DFT results

K2Ge2Br3I3 [Cm] was studied in LAK, where its mean electron mass equals 0.10 electron masses.